{"compound": "Ba₄Pd₄Li₃CdZn₄", "space_group": "R3m", "method": "PBEsol", "stiffness matrix element C33 [GPa]": 49.36, "stiffness matrix element C44 [GPa]": 11.01, "polycrystalline Poisson's ratio ν (Hill average)": 0.337, "speed of sound (longitudinal, polycrystalline) [km/s]": 3.202, "vt (polycrystal) [km/s]": 1.588, "Debye temperature from elastic constants [K]": 183.9}
{"compound": "LaY₃Hf₄O₁₄", "space_group": "R-3m", "system": "-1.5% biaxial strain in the (0001) plane, other dimensions held", "method": "r²SCAN", "electron band mass [m_e]": 0.70}